First-principles data

According to rev-vdW-DF2, the reaction Zr(N(CH3)2)4* + H* → Zr(N(CH3)2)3* + HN(CH3)2* on Al-terminated D023-ZrAl3(110) (remark: this method missed its lab check) has an E_TS − E_IS, with the reactants adsorbed separately as the initial state of 1.24 eV.
At the RPBE//rev-vdW-DF2 level, the reaction Ru(acac)2(CO)2* + O* → Ru(acac)2(CO)* + CO2* on Ru(10-15) (acac: acetylacetonate) (remark: a lower path, on which other bonds change too, may exist; the barrier may be far too high, as the path may not begin at the reactant's lowest pose; only an estimate, as no saddle converged) shows an E_TS − E_IS, with the reactants adsorbed separately as the initial state of 2.26 eV.
At the rev-vdW-DF2 level, the reaction Rh(CH2CHCHCH2)(Cp)* + O* → Rh(Cp)* + CH2CHCH(CH2)O* on Rh(100) (remark: this method missed its lab check; an adsorbate's ring lies on the surface, and has nearly left its metal; the saddle is only one stage's, and another may be higher; a lower path, on which other bonds change too, may exist; DFT didn't follow the whole path) shows an E_TS − E_IS, with the reactants adsorbed separately as the initial state of 2.51 eV.
At the rev-vdW-DF2 level, the reaction Mo(CH2CHCH2)Cp(CO)2* + H* → MoCp(CO)2* + CH3CHCH2* on Mo(321) precovered with 10.8 H per nm² (simulation cell of 1.67 nm² in the surface plane) (remark: this method missed its lab check on clean surfaces' barriers; an adsorbate's ring lies on the surface, and has nearly left its metal; the barrier may be too low, as DFT didn't follow the whole path) shows an E_TS − E_IS, with the reactants adsorbed separately as the initial state of 0.93 eV.
At the optB88-vdW//rev-vdW-DF2 level, the reaction iPr-dad* + O* → CH3CH(CH3)NCHCHNC(CH3)CH3* + OH* on Ni(111) (iPr-dad: 1,4-diisopropyl-1,4-diazabutadiene) (remark: the same calculation in rev-vdW-DF2 missed its lab check) shows an E_TS − E_IS, with the reactants adsorbed separately as the initial state of 1.06 eV.
At the optB88-vdW//rev-vdW-DF2 level, the reaction Ir(EtCp)(cod)* + O* → Ir(cyclo[CH2CH2CHCHCH2CHCHCH])(EtCp)* + OH* on Ir(100) (cod: 1,5-cyclooctadiene) (remark: the same calculation in rev-vdW-DF2 missed its lab check) shows an E_TS − E_IS, with the reactants adsorbed separately as the initial state of 1.09 eV.